{"formula": "low-density a-InGaZnO₄ (ρ = 5.24 g/cm³)", "case": "O atom (bonded to 1 In, 1 Ga and 1 Zn; 3.82 Å from the defect) at interstitial H (charge +1; as a hydroxyl; nearest metals Zn at 2.4 Å, In at 2.5 Å, In at 2.7 Å, In at 2.7 Å and Zn at 3.6 Å)", "xc": "LAK on r²SCAN geometries", "remark": "such values missed their lab check; a learned potential made the glass", "¹⁷O quadrupolar coupling constant C_Q [MHz]": 3.68}